DFT (PBEsol) run on cubic CsGeBr3 (space group Pm-3m, #221) finished: calculated VBM–CBM gap = 0.38 eV
PBE+D3(BJ) run on rhombohedral HgGeO3 (space group R32, #155), biaxial ε_∥ = -3%, (0001) plane finished: calculated VBM–CBM gap = 0.00 eV
PBE0@PBE run on LaTaO4 (space group Pmn21) finished: calculated VBM–CBM gap = 6.38 eV
DFT-LDA run on 2H-MoTe2 (space group P63/mmc), +1% uniaxial strain along [11-20] finished: calculated VBM–CBM gap = 0.72 eV [measured: unstrained MoTe2 (2H, P63/mmc): band gap = 1.0 eV (bulk, indirect)]
HSE06@PBE run on MgBeO2 (space group P3m1), +1.5% uniaxial strain along [1-100] finished: calculated VBM–CBM gap = 6.26 eV
HSE06@PBE run on ZrSi3O8 (space group P3), +0.8% uniaxial strain along [0001] finished: calculated VBM–CBM gap = 6.77 eV
r2SCAN meta-GGA run on BaSrHf2O6 (space group Amm2) finished: calculated VBM–CBM gap = 4.27 eV
r2SCAN meta-GGA run on Ir2Au2Ga3Si3 (space group Pm) finished: calculated VBM–CBM gap = 0.00 eV
r2SCAN meta-GGA run on trigonal WHfS2Se2 (space group P3m1, #156) finished: calculated VBM–CBM gap = 0.00 eV
DFT (PBE) run on trigonal PbGe2Se3 (space group P-3m1, #164), lattice fixed to that of PbSn2Se3 finished: calculated VBM–CBM gap = 0.42 eV
r²SCAN+D3(BJ) run on trigonal PtSb2 (space group P31m, #157), lattice fixed to that of PtBi2 finished: calculated VBM–CBM gap = 0.00 eV [measured: unstrained PtSb2 (Pa-3): band gap = 0.1 eV]
vdW-DF run on tetragonal Ca8Sb4OH2 (space group I4/mmm, #139) finished: calculated VBM–CBM gap = 0.90 eV